Simulation summary

formula, symmetry, case, method, remark, result
Y3Cu9Al2, Immm, -, DFT (r2SCAN), -, atomic volume 15.9 Å^3/atom
monoclinic Ga2Ag2Se3S, "C2, monoclinic", Ni-for-Ga substitution, "the study of a defect (r2SCAN, along one configuration coordinate)", -, defect luminescence FWHM at room temperature 0.24 eV; defect Huang-Rhys factor S 9.1
rhombohedral KSbTe2(10-14) slab, "R-3m, rhombohedral", -, r2SCAN+rVV10, -, E_vac − E_VBM 4.53 eV
cubic ScN(100) slab, -, -, DFT (r2SCAN), -, semilocal ionisation potential IP = E_vac − EV 3.76 eV; semilocal electron affinity χ = E_vac − EC 3.44 eV
In24TaAs7O56, C2, -, DFT (r2SCAN), -, crystal density 7.13 g/cm3; energy above the convex hull of competing phases 31 meV atom⁻¹; atomisation energy per atom 4.51 eV per atom
1T-TaS2(0001) slab, -, -, DFT (r2SCAN), -, surface formation energy 0.05 J m-2
hexagonal Y2CSe, "P6_3/mmc, hexagonal", -, r2SCAN+rVV10, -, bulk modulus K 106 GPa
tetragonal CdY2Ge2, "P4/mbm, tetragonal", -, DFT (r2SCAN), -, bulk modulus K 80 GPa
monoclinic OsTi7S24, "Cm, monoclinic", -, r2SCAN+rVV10, -, crystal density 3.59 g/cm3; energy above the convex hull of competing phases 57 meV atom⁻¹; atomisation energy per atom 4.64 eV per atom
tetragonal Rh4NaAs3(102) slab, "P4/mmm, tetragonal", -, the study of adsorption in HSE06+D4 (starting from r2SCAN's structures), -, hydrogen adsorption energy E_ads at the HSE06-D4 level -0.239 eV
Ir3Ge7, Im-3m, (211) surface, DFT (r2SCAN), "on (211), next to Ge", H2O dissociation barrier relative to the adsorbed molecule at the r2SCAN level 0.49 eV; r2SCAN E_act for surface dissociation of H2O (gas-phase initial state) 0.05 eV; final-state energy for H2O dissociation onto adjacent sites (r2SCAN) -0.29 eV; r²SCAN transition state energy for dissociative chemisorption of H2O 0.053 eV
tetragonal Zn4Zr3Mg, "I4/mmm, tetragonal", -, DFT (r2SCAN), -, atomic volume 17.9 Å^3/atom